HSE gives orthorhombic MgAl2O4 (magnesium aluminium oxide) (Imma, no. 74) (remark: doubtful: it includes the strain energy of another functional's geometry) a total-energy difference E − E_Fd-3m of 45.83 meV/atom.